First-principles data

PBE0-D3(BJ)//ωB97X-D3(BJ) run on gaseous B(SH)3, name: tris(sulfanyl)borane (remark: not checked against measurements; the ion is at best metastable) finished: EA_adiab = 0.01 eV, anion VDE = 1.04 eV
PBE0-D3(BJ)//ωB97X-D3(BJ) run on gaseous SiHClBrI, name: bromochloroiodosilane (remark: not checked against measurements) finished: EA_adiab = 1.20 eV, anion VDE = 2.71 eV
ωB97M-V//ωB97X-D3(BJ) run on gaseous CH2OCHO (remark: not checked against measurements) finished: EA_adiab = 0.79 eV
PBE0-D3(BJ)//ωB97X-D3(BJ) run on gaseous MoCl(NMe2), name: chloro(dimethylamido)molybdenum (remark: not checked against measurements; a ground state's spin is unsure) finished: EA_adiab = 1.07 eV, anion VDE = 1.39 eV